formula  space group  system  functional  result
orthorhombic PdNi₂B  No. 63  (001) slab, thickness t = 10.0 Å  DFT-r2SCAN  average nearest-neighbour interatomic distance 2.078 angstrom; film thickness t from the outermost nuclear positions 8.914 angstrom; minimum distance between any two atoms 1.993 angstrom
monoclinic barium calcium tungstate  No. 12  (010) slab, thickness t = 8.8 Å  DFT-r2SCAN  average nearest-neighbour interatomic distance 2.118 angstrom; film thickness t from the outermost nuclear positions 8.456 angstrom; minimum distance between any two atoms 1.814 angstrom
MgLa2  P4/mmm  (110) surface, 5.3 Å film  DFT-r2SCAN  average nearest-neighbour interatomic distance 3.337 angstrom; film thickness t from the outermost nuclear positions 3.080 angstrom; minimum distance between any two atoms 3.317 angstrom
Au3Ag3In2  P3m1  (11-20) surface, 4.4 Å film  DFT-PBEsol  average nearest-neighbour interatomic distance 2.775 angstrom; film thickness t from the outermost nuclear positions 3.457 angstrom; minimum distance between any two atoms 2.702 angstrom
monoclinic GaBNP  No. 12  two-dimensional (2D) nanosheet, number of layers: 3  r²SCAN+D3(BJ)  average nearest-neighbour interatomic distance 1.651 angstrom; thickness between the outermost atoms 15.45 angstrom; average spacing between neighboring layers 6.059 angstrom
orthorhombic Ba₂GaSe  No. 63  (001) slab, thickness t = 9.0 Å  DFT-r2SCAN  average nearest-neighbour interatomic distance 3.019 angstrom; film thickness t from the outermost nuclear positions 7.438 angstrom; minimum distance between any two atoms 2.412 angstrom
MnCo5Zn2  I4/mmm  (100) surface, 4.0 Å film  DFT-PBEsol  average nearest-neighbour interatomic distance 2.364 angstrom; film thickness t from the outermost nuclear positions 3.113 angstrom; minimum distance between any two atoms 2.269 angstrom
monoclinic Ag₂SiTe₃  No. 14  (010) slab, thickness t = 7.3 Å  DFT-PBEsol  average nearest-neighbour interatomic distance 2.560 angstrom; film thickness t from the outermost nuclear positions 6.234 angstrom; minimum distance between any two atoms 2.459 angstrom
monoclinic Pb₃SSeTe  No. 12  (110) slab, thickness t = 12.4 Å  DFT-HSE06  average nearest-neighbour interatomic distance 2.894 angstrom; film thickness t from the outermost nuclear positions 11.46 angstrom; minimum distance between any two atoms 2.694 angstrom
monoclinic ordered AlP₀.₈As₀.₂  No. 8  (010) slab, thickness t = 3.9 Å  DFT-HSE06  average nearest-neighbour interatomic distance 2.297 angstrom; film thickness t from the outermost nuclear positions 2.658 angstrom; minimum distance between any two atoms 2.283 angstrom
tetragonal Sr₂Pd  No. 140  (100) slab, thickness t = 7.4 Å  DFT-r2SCAN  average nearest-neighbour interatomic distance 2.982 angstrom; film thickness t from the outermost nuclear positions 6.379 angstrom; minimum distance between any two atoms 2.955 angstrom
La3AuZn2  P4/mmm  (110) surface, 7.9 Å film  DFT-r2SCAN  average nearest-neighbour interatomic distance 3.149 angstrom; film thickness t from the outermost nuclear positions 5.224 angstrom; minimum distance between any two atoms 3.087 angstrom
Sr2Ag6Sn  -  (10-10) film, about 10 Å thick (on the ordered crystal's own axes), with Li for the outermost Ag  DFT-PBEsol  average nearest-neighbour interatomic distance 2.774 angstrom; thickness between the outermost atoms 8.456 angstrom; nearest-neighbor distance between a substituted site and the rest of the film 2.548 angstrom
tetragonal SrNiSiN  No. 129  (100) slab, thickness t = 5.6 Å  DFT-r2SCAN  average nearest-neighbour interatomic distance 2.025 angstrom; film thickness t from the outermost nuclear positions 4.008 angstrom; minimum distance between any two atoms 1.660 angstrom
SrAuBi  P-6m2  (11-20) surface, 14.3 Å film  DFT-r2SCAN  average nearest-neighbour interatomic distance 2.966 angstrom; film thickness t from the outermost nuclear positions 12.72 angstrom; minimum distance between any two atoms 2.720 angstrom
Ti3Sn  Cmcm  (010) surface, 5.2 Å film  DFT-r2SCAN  average nearest-neighbour interatomic distance 2.793 angstrom; film thickness t from the outermost nuclear positions 3.635 angstrom; minimum distance between any two atoms 2.764 angstrom